Computed values

Formula; Symmetry; Case; Functional; Softest optical mode frequency at q = 0 (negative if unstable) [cm-1]
SiGe; Pmma; (100)-plane biaxial strain: -2%; Tersoff (force field); 179.4